Computed values

We ran AM05 on the Nb2CrMnP2 (100) surface (Pmn21) (7.0 Å thin film) and found that its density of states within about 0.2 eV of the Fermi energy is 0.911 states/eV per atom, its spin polarization near the Fermi level is -19.46 % and its highest spin magnetic moment among all atomic sites is 2.997 μ_B.

We ran DFT (PBE) on the NbRuCoAl (110) surface (P4mm) (4.3 Å thin film) (remark: doubtful) and found that its density of states within about 0.2 eV of the Fermi energy is 0.822 states/eV per atom.

When the TiNbAlC (10-10) surface (P-3m1) (10.6 Å thin film) is calculated with DFT (PBE), the density of states within about 0.2 eV of the Fermi energy is 0.636 states/eV per atom.

When a (110)-oriented slab of Cu (roughly 11 angstroms thick) is calculated with PBE+D3(BJ), the density of states within about 0.2 eV of the Fermi energy is 0.284 states/eV per atom.

We ran DFT (PBEsol) on ordered Ta0.5Nb0.5N (P-6m2) and found that its density of states within about 0.2 eV of the Fermi energy is 0.073 states/eV per atom.

When BaTaS3 (P63/mmc) is calculated with DFT (PBEsol), the density of states within about 0.2 eV of the Fermi energy is 0.260 states/eV per atom.

When the SiC (100) surface (Pmma) (9.0 Å thin film) is calculated with DFT (PBEsol), the density of states within about 0.2 eV of the Fermi energy is 0.114 states/eV per atom.

We ran DFT (PBEsol) on a (001)-oriented slab of Fe2NiO3 (around 13 angstroms thick, outermost iron swapped out for cobalt) and found that its density of states within about 0.2 eV of the Fermi energy is 1.262 states/eV per atom, its spin polarization near the Fermi level is -86.65 % and its highest spin magnetic moment among all atomic sites is 3.720 μ_B.

We ran r2SCAN meta-GGA on the Fe (001) surface (Fm-3m) (3.4 Å thin film) (remark: doubtful) and found that its density of states within about 0.2 eV of the Fermi energy is 2.258 states/eV per atom.

When the Fe3Ni2 (110) surface (C2/m) (3.7 Å thin film) is calculated with DFT (PBEsol), the density of states within about 0.2 eV of the Fermi energy is 1.085 states/eV per atom, the spin polarization near the Fermi level is -65.60 % and the highest spin magnetic moment among all atomic sites is 2.762 μ_B.

We ran rev-vdW-DF2 on MoGeSi (I4mm) and found that its density of states within about 0.2 eV of the Fermi energy is 0.126 states/eV per atom.

When the (10-10) surface of 1T-NiTe2 (P-3m1) (13.3 Å film) is calculated with DFT (PBE), the density of states within about 0.2 eV of the Fermi energy is 0.559 states/eV per atom.

We ran DFT-LDA on the Al2CoCu (110) surface (P4/mmm) (8.0 Å thin film) and found that its density of states within about 0.2 eV of the Fermi energy is 0.550 states/eV per atom.

We ran rVV10 on a 2D sheet of SnSiTe (P4/nmm) (number of layers: 2) and found that its density of states within about 0.2 eV of the Fermi energy is 0.479 states/eV per atom.

When the NiCuAl (010) surface (Imm2) (8.3 Å thin film) is calculated with DFT (PBE), the density of states within about 0.2 eV of the Fermi energy is 0.509 states/eV per atom.

When the ScSn3 (0001) surface (P63/mmc) (11.3 Å thin film) is calculated with r2SCAN meta-GGA, the density of states within about 0.2 eV of the Fermi energy is 0.679 states/eV per atom.

When Cu2ZnPbS4 (I-4) is calculated with revPBE+D3(BJ), the density of states within about 0.2 eV of the Fermi energy is 0.329 states/eV per atom.

We ran DFT (PBE) on the PdNiGe2 (010) surface (P21/m) (3.6 Å thin film) and found that its density of states within about 0.2 eV of the Fermi energy is 0.608 states/eV per atom.

When Ti2HfCN2 (I4/mmm) is calculated with r2SCAN meta-GGA, the density of states within about 0.2 eV of the Fermi energy is 0.370 states/eV per atom.

When the (100) surface of CuZnAl4 (I422) (9.3 Å film) is calculated with DFT (PBEsol), the density of states within about 0.2 eV of the Fermi energy is 0.402 states/eV per atom.

We ran DFT (PBEsol) on the ordered Ta0.5Nb0.5C (11-20) surface (P-6m2) (3.7 Å thin film) and found that its density of states within about 0.2 eV of the Fermi energy is 0.302 states/eV per atom.

When a (100) film of TiNbO4 (about 13 Å thick ({110} on the underlying tetragonal axes), with Se for the outermost O) is calculated with r2SCAN meta-GGA, the density of states within about 0.2 eV of the Fermi energy is 0.352 states/eV per atom, the spin polarization near the Fermi level is 40.58 % and the highest spin magnetic moment among all atomic sites is 0.229 μ_B.

We ran DFT (PBE) on the ZrTi2N3 (001) surface (Immm) (13.9 Å thin film) and found that its density of states within about 0.2 eV of the Fermi energy is 0.395 states/eV per atom.

When the (001) surface of CrB-type VB (Cmcm) (8.9 Å film) is calculated with DFT (PBEsol), the density of states within about 0.2 eV of the Fermi energy is 0.465 states/eV per atom.

We ran DFT (PBEsol) on the (11-20) surface of TiV3Al2C2 (P3m1) (4.4 Å film) and found that its density of states within about 0.2 eV of the Fermi energy is 0.560 states/eV per atom.

We ran rSCAN on the ordered W0.5Mo0.5Si2 (110) surface (Cmme) (5.9 Å thin film) and found that its density of states within about 0.2 eV of the Fermi energy is 0.517 states/eV per atom.

When the Hf6Al2CN (110) surface (C2/m) (6.3 Å thin film) is calculated with DFT (PBEsol), the density of states within about 0.2 eV of the Fermi energy is 0.919 states/eV per atom.

We ran DFT (PBE) on the (100) surface of MoMn (Cmmm) (7.8 Å film) and found that its density of states within about 0.2 eV of the Fermi energy is 1.068 states/eV per atom, its spin polarization near the Fermi level is 1.81 % and its highest spin magnetic moment among all atomic sites is 3.502 μ_B.

When the (11-20) surface of NaMoSO (R3m) (7.6 Å film) is calculated with DFT (PBEsol), the density of states within about 0.2 eV of the Fermi energy is 0.366 states/eV per atom.

When the FeB-type TiSi (100) surface (Pnma) (9.8 Å thin film) is calculated with DFT (PBE), the density of states within about 0.2 eV of the Fermi energy is 0.589 states/eV per atom.

We ran WC on a (110)-oriented slab of Ni (around 7 angstroms thick, outermost nickel swapped out for platinum) and found that its density of states within about 0.2 eV of the Fermi energy is 1.768 states/eV per atom, its spin polarization near the Fermi level is -49.83 % and its highest spin magnetic moment among all atomic sites is 0.718 μ_B.

We ran DFT (PBE) on the NbWCN (11-20) surface (P3m1) (5.9 Å thin film) and found that its density of states within about 0.2 eV of the Fermi energy is 0.632 states/eV per atom.